crystal  symmetry  theory  r2SCAN plasma energy including any spin-orbit correction [eV]
Sc5Sb4Te  Immm, no. 71  the bands' velocities (r2SCAN, with PBEsol's spin-orbit correction)  2.99